crystal & system & theory & remark & 0/-2 trap level above the In0.5Ga0.5As valence band edge [eV] \\
\hline
As dangling bond backed by one each of As, Ga and In, with a SH group added, near the interface of Al2O3 on As-terminated In0.5Ga0.5As(001) & bottom As-terminated (001) In0.5Ga0.5As/Al2O3 interface #2, site 1.3 Å into In0.5Ga0.5As & HISS & one site in one model; a lower structure may be missing; the passivant also bonds to other atoms; the passivant doesn't stay bonded at the defect; the defect moves or rebonds away from this site; a nearby site is lower; a lower state of another sort isn't counted; its depth differs with its charge; the same calculation in HSE06 missed its lab check & 0.73 \\